Calculated properties

crystal	space group	functional	result
TiTaCSi	R3m	LDA (VWN)	density of states within about 0.2 eV of the Fermi level 0.593 states/eV per atom; mean Fermi velocity 4.323 10⁵ m/s
RuSe₂	#164	LDA	density of states within about 0.2 eV of the Fermi level 1.231 states/eV per atom; mean Fermi velocity 2.909 10⁵ m/s; shear modulus (Hill average) 18.94 GPa; Young's modulus (Hill average) 52.66 GPa; Poisson's ratio (Hill average) 0.390